Compound & Theory & Valence-band offset (film minus the substrate) [eV] & Conduction-band offset (film minus the substrate) [eV] \\
\hline
cubic SrF2(110)/monoclinic MgV2O6(001) junction & r²SCAN+rVV10 with HSE06 band edges & -2.21 & 2.88 \\
Pm-3m KMgF3(100) on P-4m2 AlGaAs2(001) [zincblende (100)] & r²SCAN+rVV10 with HSE06 band edges & -5.11 & 2.94 \\
P63mc AlN(0001)A on Imma Zn2SnO4(101) [spinel (111)] & r²SCAN+rVV10 with HSE06 band edges & 1.36 & 4.19 \\
cubic SrTiO3(110)/orthorhombic La2TiO5(001) junction & r²SCAN+rVV10 with HSE06 band edges & 0.536 & -1.22 \\